{"compound": "TiMn2C", "space_group": "P4/nmm, tetragonal", "method": "r²SCAN", "maximum atomic magnetic moment μ_max [μ_B]": 3.35, "spontaneous magnetization [T]": 0.03, "Fermi-level spin polarization magnitude [%]": 3}
{"compound": "CaCdVO3Te", "space_group": "P4/nmm, tetragonal", "method": "r²SCAN", "atomic volume [Å³ per atom]": 15.8}
{"compound": "NbMnBe2", "space_group": "R-3m, rhombohedral", "method": "GGA-PBEsol", "theoretical energy gap [eV]": 0.00}
{"compound": "MnRu3As8", "space_group": "P2/m", "method": "r²SCAN", "modulus of rigidity (G) [GPa]": 98, "Young modulus [GPa]": 238}